First-principles data

1. tetragonal Li2VO(SO4)2 [#108]: r2SCAN+U and HSE06 static relative permittivity 5.2